| crystal | symmetry | system | method | remark | result |
|---|---|---|---|---|---|
| BaRh3Sn2 | P6/mmm, #191 | -3% (11-20) biaxial strain | WC | doubtful | average DOS within approximately ±0.2 eV of the Fermi level 0.314 states/eV per atom |
| ScGaBr6 | Fm-3m | - | PET-MAD-S 1.6+D3(BJ) (machine-learned potential) | - | E_form -1.33 eV/atom |
| HfSe6Ti2 | C2/m, #12 | - | SevenNet-l3i5 (machine-learned potential) | - | bulk modulus K 52 GPa |
| Ge2PbSi | Amm2, #38 | ε_[100] = +0.8%, uniaxial | GGA-PBEsol | - | volume per atom 26.1 A^3/atom |
| CaO8P2Ti | C2/m, #12 | - | Hartree-Fock | - | computed band gap 13.53 eV |
| CuMo8 | I4/mmm | +1.5% uniaxial strain along [110] | GGA-PBEsol | - | volume per atom 15.1 A^3/atom |
| Rb2MnF5 | P4/mmm | on the lattice of Cs2MnF5 | PBEsol+DMFT | - | largest paramagnetic-state d-shell local moment at long times 3.921 μ_B; largest unscreened (instantaneous) d-shell local moment 3.971 μ_B |
| HgO5Zn4 | C2/m, #12 | - | SevenNet-0 (machine-learned potential) | - | E_form -1.06 eV/atom |
| Hf2ZrSe5Te | P3m1 | - | HSE | doubtful: it includes the strain energy of another functional's geometry | E_form -1.45 eV/atom |
| Al2Ir3Ta | P4/mmm, #123 | at 20 GPa | HSE12s+SOC | - | average DOS within approximately ±0.2 eV of the Fermi level 0.219 states/eV per atom |
| Hf2OZr | Cc, #9 | +1% (001) biaxial strain | DFT-LDA | - | average DOS within approximately ±0.2 eV of the Fermi level 0.384 states/eV per atom |
| CoRuZr4 | I422, #97 | - | PET-OMat-S (machine-learned potential) | - | elastic constant C44 17.18 GPa; Poisson's ratio ν_H in the Hill approximation 0.427; longitudinal sound velocity v_l (polycrystalline) 4.361 km s⁻¹; polycrystalline transverse sound velocity 1.555 km s⁻¹; Θ_D (elastic) 195.7 K |